{"formula": "As dangling bond (backed by one As, one Ga and one In) with added Br near the interface of Al2O3 on As-terminated In0.5Ga0.5As(001)", "case": "0.9 Å into the In0.5Ga0.5As from interface 1, the upper As-terminated (001) face of In0.5Ga0.5As against Al2O3", "xc": "HISS", "remark": "one site in one model; the carrier is trapped on other atoms nearby; the site was built around H, so may be tight; a lower structure may be missing; the passivant also bonds to other atoms; not checked against measurements", "Br binding energy at fixed charge state q = 0 (free-atom reference, positive = bound) [eV]": 2.11, "binding energy relative to an isolated Br atom (positive if bound) with the Fermi level at the valence band maximum of In0.5Ga0.5As [eV]": 2.11}